formula & space group & functional & theoretical energy band gap [eV] \\
\hline
ordered Sn$_{0.125}$Si$_{0.875}$C & #156 & HSEsol & 1.63 \\